Simulation summary

At the LDA level, Co3Ni2Si10 (space group C2/m) shows an electronic density of states near the Fermi level (within about 0.4 eV) of 0.206 states/eV per atom.
At the r2SCAN+D3(BJ) level, Ga5AlN5P (space group P3m1) (at 16 GPa) shows an electronic density of states near the Fermi level (within about 0.4 eV) of 0.050 states/eV per atom.
At the PBE level, La2Ag3Pd3Al4 (space group Amm2) (-0.8% biaxial strain in the (100) plane) shows an electronic density of states near the Fermi level (within about 0.4 eV) of 0.527 states/eV per atom, a strain energy E_s of 1.160 meV per atom and an average of the two in-plane principal stresses (tension taken as positive) of -1.215 GPa.
At the PBE level, NbWTi2O8 (space group Pm) (+3.6% biaxial strain in the (100) plane, other dimensions held) shows an electronic density of states near the Fermi level (within about 0.4 eV) of 0.500 states/eV per atom.